hexagonal Zr4C2TeSe (0001) [P-6m2, hexagonal], half a layer of Te termination above Zr by r²SCAN => surface energy γ 0.99 J m-2